Simulation summary

gaseous LaO, name: lanthanum monoxide | ωB97X-D3(BJ) | La-O internuclear distance: 1.899 Å
orthorhombic ZrSi (#63), $\mathrm{V_{Zr}}$ center | r2SCAN | ΔV$_{rel}$, 96-site supercell: -2.2 Å³
hydroxylated α-cristobalite SiO$_{2}$(101) (single silanols, 4.9 OH/nm²), N atom (in C10H23MoN3; bonded to 2 C and Mo) of the adsorbed product of the step O-Mo(NtBu)2(NMe2)* + O → O-Mo(NtBu)2(NMeCH2)* + OH (earlier: Mo(NtBu)2(NMe2)2 binds at O-H and loses NMe2 as HNMe2), adsorbate coverage of 0.61 per nm² | PBEsol ΔSCF on r2SCAN+rVV10 geometries (remark: its lab check passed, but had no case like this; the product may have lower forms) | N 1s binding energy (referenced to the vacuum level of the adsorbate-free surface, calibrated to one measured line): 405.21 eV
gas-phase dissociative ionization e⁻ + InMe(AsH3) → InMe⁺ + AsH3 + 2 e⁻ | B2GP-PLYP-D3(BJ)//ωB97X-D3(BJ) (remark: not checked against measurements) | minimum energy thermochemically required for the reaction at 0 K: 7.50 eV
the gas-phase ligand exchange MoO2I2 + Si2H6 → MoH(O)2I + SiH3SiH2I | PW6B95-D3(BJ)//ωB97X-D3(BJ) (remark: not checked against measurements) | reaction enthalpy ΔH$_{r}$ (298 K): 58.1 kJ mol⁻¹
Ga interstitial in a-AlN, +1 charge state, average over supercells | r2SCAN (remark: a learned potential made the glass; charge or spin leaves the guest in some cells) | Bader atomic charge of Ga at the TS of the hop: 0.78 e | total magnetic moment at the transition state of migration: 0 μ_B | distance from Ga to its nearest atom at the transition state of migration: 1.94 Å | E$_{strain}$(TS) of the amorphous host, migration: 4.14 eV
amorphous In-Ga-Zn oxide (In:Ga:Zn = 3:1:2), H atom (neighbours In at 1.88 Å (which has 5 O), In at 2.05 Å (4 O); nearest O at 2.56 and 2.57 Å) at an O vacancy holding two H (charge 0; as two H on metals; the missing O was bonded to 2 In and 1 Ga; nearest metals Ga at 1.8 Å, In at 2.1 Å, In at 2.4 Å, Ga at 3.4 Å and Zn at 3.5 Å) | HSE06 on r2SCAN geometries (remark: such values missed their lab check, which had only other elements; a learned potential made the glass) | ²H NMR quadrupolar coupling parameter C_Q: 0.038 MHz | electric-field-gradient (EFG) asymmetry η: 0.61
cubic InP (#216), substitutional Y solute on the In site at a coherent (111) twin boundary, rotation-type twin, net charge 0, vs. the equivalent bulk site | r2SCAN (VASP) (remark: not checked against measurements) | site energy at 1.3 Å from the fault center toward the anion face (hexagonal stacking): -0.045 eV | site energy at 2.1 Å from the fault center toward the cation face (cubic stacking): -0.052 eV | site energy at 4.7 Å from the fault center toward the anion face (cubic stacking): -0.006 eV | site energy at 5.6 Å from the fault center toward the cation face (cubic stacking): 0.000 eV
ZrO2 (Pca21), S on O's site, on the 4a site with 3 Zr + 1 O neighbours at a mean 2.23 Å, with the pure elements as reservoirs | HSE06 (remark: not checked against measurements) | formation energy ΔE$_{f}$ with the Fermi level at the center of the bandgap: 4.80 eV | thermodynamically stable charge state at E$_{F}$ = E$_{VBM}$ + E$_{g}$/2: 0.00 e | ΔE$_{f}$(q = +4) with the Fermi energy at the VBM: -2.28 eV | ΔE$_{f}$(q = +2) with the Fermi energy at the VBM: 0.77 eV | ΔE$_{f}$(q = 0) with the Fermi energy at the VBM: 4.80 eV
amorphous InGaZnO4, Zn atom (bonded to 5 O; to 6 O without the defect; 3.25 Å from the defect) at interstitial H (charge +1; as a hydroxyl; nearest metals Ga at 2.4 Å, In at 2.6 Å, Ga at 2.8 Å, Ga at 2.9 Å and Zn at 3.0 Å) | HSE06 on r2SCAN geometries (remark: such values missed their lab check; a learned potential made the glass; includes a lasting rearrangement of the glass) | ⁶⁷Zn NQCC (C_Q): 19.9 MHz
C out-diffusion at the stepped Mo(321) surface, areal density 1.8 C atoms/nm², from the strongest binding site no more than 2.15 Å below the surface to the strongest one on it | RPBE + harmonic transition-state theory on rescaled rev-vdW-DF2 geometries and vibrations | log₁₀(k/s⁻¹) at 200 °C: 3.2 | log₁₀(k/s⁻¹) at 300 °C: 5.0 | log₁₀(k/s⁻¹) at 400 °C: 6.2
amorphous In-Ga-Zn oxide (In:Ga:Zn = 1:4:1), Ga atom (bonded to 4 O; 3.40 Å from the defect) at an O vacancy (charge 0; the missing O was bonded to 1 In and 2 Ga; nearest metals In at 1.1 Å, Ga at 1.5 Å, Ga at 3.2 Å, Ga at 3.3 Å and Ga at 3.4 Å) | r2SCAN (remark: not checked against measurements; a learned potential made the glass; includes a lasting rearrangement of the glass; with the core hole its sign may differ) | Ga 1s binding energy shift without final-state effects, relative to the Ga average in the defect-free film: -0.15 eV | initial-state Ga 1s core-level binding energy shift relative to the same atom in the defect-free structure: -0.17 eV
CF adsorbed on fluorinated α-Al2O3(0001), with 15.3 bridging F per nm², coverage 0.73 per nm², reacted: CF2 (with F from the surface, on Al) | rev-vdW-DF2//r2SCAN+rVV10 (remark: not checked against measurements; other products may be lower) | energy of reactive adsorption from the gas phase, negative for exothermic adsorption: -0.23 eV
pristine tungsten (110) substrate, surface W atom (bonded to H and 10 W, and to C of the adsorbate; level with the adsorbate-free surface's top heavy atom) beside intact adsorbed pyridine, adsorbate coverage of 0.88 per nm² | RPBE ΔSCF on r2SCAN+rVV10 geometries (remark: its lab check passed, but had no case like this) | W 4f7/2 core-level binding energy relative to E$_{F}$ (calibrated against one experimental peak): 31.17 eV | W 4f7/2 BE shift from the substrate signal: -0.23 eV
B-Nb$_{2}$O$_{5}$ (#15), $\mathrm{W_{Nb}}$ center, each chemical potential set to the energy per atom of the pure element | r2SCAN with HSE06 band edges (remark: not checked against measurements) | formation energy ΔE$_{f}$ with the Fermi level at the center of the bandgap: 1.04 eV | thermodynamically stable charge state at E$_{F}$ = E$_{VBM}$ + E$_{g}$/2: 1 e
gaseous AlMe(NH2)2, name: diamido(methyl)aluminium | ωB97X-D3(BJ) | stockholder (Hirshfeld) charge on Al: 0.58 e | Hirshfeld partial charge on the methyl (Me) ligand: -0.19 e | Hirshfeld charge per amido ligand: -0.20 e
xenon–cesium neutral-atom pair in isolation, lowest state found, E(AB) − E(A) − E(B) | scalar-relativistic PBE0 (remark: not checked against measurements) | interatomic potential at 3.75 Å: 0.097 eV | interatomic potential at 4 Å: 0.050 eV
gas-phase reaction SiH3(nBu) → SiH3 + nBu | ωB97M-V//PBE0-D3(BJ) | bond dissociation energy at 298 K (as an enthalpy): 360.5 kJ mol⁻¹ | reaction free energy at 298 K and 1 bar: 307 kJ mol⁻¹ | reaction free energy at 500 K and 1 bar: 271 kJ mol⁻¹ | reaction free energy at 700 K and 1 bar: 234 kJ mol⁻¹
cubic TaC (#225), decohesion between adjacent (100) planes, cleaved between atomic layers 2.23 Å apart, each surface terminated by both Ta and C | r2SCAN | broken-bond density: 20.1 per nm² | P-wave modulus perpendicular to the plane: 787 GPa
bare Cu2O(111), ordered monolayer of the thiol C6HF5S (R-SH → RS* + H*, R = pentafluorophenyl, H* on a surface anion), 2.15 molecules per nm², 2 per cell | r2SCAN+rVV10 on rev-vdW-DF2 geometries (remark: this kind of calculation missed its lab check; such changes were mostly too negative; a non-stoichiometric surface may be more stable; includes a rearrangement of the surface) | surface-dipole contribution to the work function change on coating (vacuum-level step, no band bending): -0.07 eV
Si dangling bond backed by two C and one N near the nitrided SiO$_{2}$/4H-SiC(11-20) interface, 0.6 Å into the 4H-SiC from interface 1, total charge 0, reaction: Si-H + NH3 → Si-NH2 + H2 | HISS + transition-state theory with a kT/h prefactor (remark: one path at one site in one model; a lower spin state wasn't relaxed; not checked against measurements) | log10(k$_{forward}$ [s⁻¹]), ZPE included, at 125 °C: -38.0 | log10(k$_{forward}$ [s⁻¹]), ZPE included, at 400 °C: -17.0 | common logarithm of the zero-point-corrected back-reaction rate in s⁻¹ at 125 °C: -48.2 | common logarithm of the zero-point-corrected back-reaction rate in s⁻¹ at 400 °C: -23.0
cubic In$_{2}$O$_{3}$, ($\mathrm{V_{In}}$ + $\mathrm{Mg_{In}}$) complex, charge -1, spin 1/2, on the In site with 6 O at a mean 2.18 Å and the In site with 6 O at a mean 2.19 Å, about C1 symmetry, nucleus: Mg with 5 O at 2.05 to 2.15 Å, part of the defect, 2.52 Å from the atom with the most spin | HSE06 (remark: the isotropic part lacks core polarization) | principal value of A(²⁵Mg) with the lowest magnitude: 0.06 MHz | ²⁵Mg HFC principal component A$_{ii}$ (middle in magnitude): 0.66 MHz | ²⁵Mg principal hyperfine coupling constant of largest magnitude: 0.67 MHz
free-standing (101) slab of polar orthorhombic (Pca21) Hf$_{0.5}$Zr$_{0.5}$O$_{2}$ with 8 cation layers, c as the polar axis, Hf layers alternating with Zr layers, each surface carrying 5 adsorbed H$_{2}$O per 37 Å² | r2SCAN+rVV10 (remark: this method missed its lab check; includes the effect of the field from its faces' net charge) | mean H$_{2}$O uptake energy per molecule, relative to the adsorbate-free film (negative if downhill): -1.323 eV
pristine cobalt (0001) substrate, surface Co atom (bonded to 9 Co, and to Hf of the adsorbate; 0.2 Å below the adsorbate-free surface's top heavy atom) beside intact adsorbed HfCl4, adsorbate coverage of 1.19 per nm² | PBEsol ΔSCF on r2SCAN+rVV10 geometries (remark: its lab check passed, but had no case like this; its calibration, in a metal, may not carry over; about the mean of a spin-split line) | Co 2p3/2 core-level binding energy relative to E$_{F}$ (calibrated against one experimental peak): 778.40 eV